Calculated properties

| Crystal | Case | Functional | Remark | Top optical phonon [cm⁻¹] |
|---|---|---|---|---|
| sinoite (Si2N2O) | under biaxial strain of -3.6% in the (010) plane, other dimensions fixed | PET-OMAD-S+D3(BJ) (machine-learned potential) | without LO-TO splitting | 1078 |